Compound; Symmetry; Theory; Shear modulus (Hill average) [GPa]; Young's modulus (Hill average) [GPa]; Elastic constant C11 [GPa]; Elastic constant C12 [GPa]; Elastic constant C13 [GPa]
tetragonal Cu2PbS2; I4/mmm; AM05; 27.87; 74.85; 130.5; 50.48; 59.12